DFT results

Compound, Symmetry, Theory, Remark, Result
PbHg3Se2Te2, Cm, TASK, doubtful, hole effective mass mh* harmonically averaged over directions 0.284 m_0
CsSnCO3F, P-6m2, EV93, -, hole effective mass mh* harmonically averaged over directions 0.631 m_0
Zn2Ge2P3As, C2, LDA, -, hole effective mass mh* harmonically averaged over directions 0.169 m_0
InGaAl4Te6, Cm, rVV10, -, hole effective mass mh* harmonically averaged over directions 0.341 m_0; G_VRH 12.65 GPa; VRH-averaged elastic modulus E 32.14 GPa; ω_max(Γ) of the simulation cell 400.3 cm⁻¹; mixing enthalpy with respect to C2/m GaAl2Te3 and C2/m InAl2Te3 2.763 meV atom⁻¹; polycrystalline Poisson's ratio ν (Hill average) 0.270
Ba2MgSeO6, Fm-3m, HSE06, doubtful, hole effective mass mh* harmonically averaged over directions 1.429 m_0
La3BiS3, C2/m, r2SCAN, -, hole effective mass mh* harmonically averaged over directions 0.418 m_0
Pb2SeS3, Pm, PBEsol, -, hole effective mass mh* harmonically averaged over directions 0.318 m_0; ω_max(Γ) of the simulation cell 471.2 cm⁻¹
Mg2HgZn3Se6, P3m1, PBEsol, -, hole effective mass mh* harmonically averaged over directions 0.239 m_0; G_VRH 19.39 GPa; VRH-averaged elastic modulus E 52.08 GPa; C11 85.71 GPa; C12 41.00 GPa
HgIn2Te2Se2, P2, AM05, -, hole effective mass mh* harmonically averaged over directions 0.151 m_0; mixing enthalpy with respect to P-42m HgIn2Se4 and P-42m HgIn2Te4 4.878 meV atom⁻¹
RbNaAuAs, Ama2, r2SCAN, -, hole effective mass mh* harmonically averaged over directions 0.793 m_0
RhPTe, P213, MGGAC, -, hole effective mass mh* harmonically averaged over directions 0.316 m_0
AlAsS3Se, P1, MGGAC, doubtful, hole effective mass mh* harmonically averaged over directions 1.432 m_0
Mg4CdZnO6, P-3m1, WC, -, hole effective mass mh* harmonically averaged over directions 1.198 m_0
Pb3Hg2Se3Te2, Cm, r2SCAN, doubtful: this method may have relaxed the cell to another structure than the given one, hole effective mass mh* harmonically averaged over directions 0.411 m_0
BaSr2CaO4, P4/mmm, PBEsol, -, hole effective mass mh* harmonically averaged over directions 0.810 m_0; G_VRH 53.72 GPa; VRH-averaged elastic modulus E 134.8 GPa; ω_max(Γ) of the simulation cell 331.9 cm⁻¹; polycrystalline Poisson's ratio ν (Hill average) 0.255; polycrystalline longitudinal sound velocity 5.699 km s⁻¹
ScPO4, P21/c, mTASK, -, hole effective mass mh* harmonically averaged over directions 1.150 m_0
BeHg3S4, P-43m, r2SCAN, -, hole effective mass mh* harmonically averaged over directions 0.883 m_0; ω_max(Γ) of the simulation cell 461.0 cm⁻¹; mixing enthalpy with respect to F-43m BeS and F-43m HgS 43.47 meV atom⁻¹
SnSi4C5, Imm2, HSE06, -, hole effective mass mh* harmonically averaged over directions 0.550 m_0
Cd2AlNO2, Cmc21, PBEsol, doubtful, hole effective mass mh* harmonically averaged over directions 2.276 m_0
KMg4P3, P4/mmm, PBEsol, doubtful, hole effective mass mh* harmonically averaged over directions 0.738 m_0
LiCaAs, P-6m2, LDA (VWN)+SOC, doubtful: the gap is so narrow that the bands may be inverted, hole effective mass mh* harmonically averaged over directions 0.447 m_0
CsKLiP, R3m, r²SCAN+rVV10, doubtful: it relaxed to a cell whose proportions differ from the given one's by over 8%, hole effective mass mh* harmonically averaged over directions 0.439 m_0
InGa3Al2P6, Pmm2, r2SCAN, -, hole effective mass mh* harmonically averaged over directions 0.389 m_0; G_VRH 51.31 GPa; VRH-averaged elastic modulus E 128.2 GPa; polycrystalline Poisson's ratio ν (Hill average) 0.250; empirical Vickers hardness estimate 7.748 GPa
InGaMgO4, Imma, r²SCAN+D4, -, hole effective mass mh* harmonically averaged over directions 1.374 m_0
BGa3Al4N8, P3m1, mTASK, -, hole effective mass mh* harmonically averaged over directions 0.686 m_0
La4Se5S, Pm, TPSS, -, hole effective mass mh* harmonically averaged over directions 0.752 m_0
Bi3AlS6, R3m, r²SCAN+D3(BJ), -, hole effective mass mh* harmonically averaged over directions 0.780 m_0
Cd3ZnS3Te, R3m, r2SCAN, -, hole effective mass mh* harmonically averaged over directions 0.328 m_0
MgScAlHfN4, P2/m, r2SCAN, -, hole effective mass mh* harmonically averaged over directions 0.616 m_0; ω_max(Γ) of the simulation cell 686.3 cm⁻¹; mixing enthalpy with respect to P2/m MgSc2HfN4 and P2/m MgAl2HfN4 68.29 meV atom⁻¹
RbBeSb, P-6m2, LDA (VWN), -, hole effective mass mh* harmonically averaged over directions 0.309 m_0
Rb2MnCl4Br2, I4/mmm, AM05+U+SOC, doubtful: the gap is so narrow that the bands may be inverted, hole effective mass mh* harmonically averaged over directions 1.479 m_0
Rb2InLuS4, P2/m, r2SCAN, doubtful, hole effective mass mh* harmonically averaged over directions 0.622 m_0